- Mg2Sn5 intermetallic in P4/mbm: r²SCAN-L (remark: doubtful) density of states within about 0.4 eV of the Fermi level 0.461 states/eV per atom
- TiMoS2Te2 in P-6m2, neutral missing S atom, 24-atom cell: r²SCAN+D3(BJ) density of states within about 0.4 eV of the Fermi level 0.433 states/eV per atom, net spin moment of the cell 0.003 μB, largest spin moment on one atom 0.000 μB
- PtAu in Pmmn: HSE06 density of states within about 0.4 eV of the Fermi level 0.648 states/eV per atom, shear modulus (Hill average) 39.98 GPa, Young's modulus (Hill average) 112.5 GPa, Poisson's ratio (Hill average) 0.407, longitudinal speed of sound in a polycrystal 3.566 km/s, transverse speed of sound in a polycrystal 1.415 km/s
- NaPd3Ge2 in Imma: r²SCAN+SOC density of states within about 0.4 eV of the Fermi level 0.241 states/eV per atom
- L10 CoPt in P4/mmm, Pt-site Li, 1 in 16: PBEsol density of states within about 0.4 eV of the Fermi level 1.188 states/eV per atom, spin polarisation near the Fermi level -55.52 %, net spin moment of the cell 35.04 μB, largest spin moment on one atom 1.866 μB
- δ′-Ti2N, Ti-site Au, 1 in 20: PBEsol density of states within about 0.4 eV of the Fermi level 0.545 states/eV per atom
- MgAu8Ga2 intermetallic in P-1, neutral missing Au atom (site 1 of 4), 33-atom cell: PBEsol density of states within about 0.4 eV of the Fermi level 0.262 states/eV per atom
- Sc4TeSe3 in Pmmm, neutral O interstitial, 32-atom cell: PBEsol (remark: doubtful: the average over energy may be far from the value at the Fermi level itself, and can even change the other way) density of states within about 0.4 eV of the Fermi level 0.605 states/eV per atom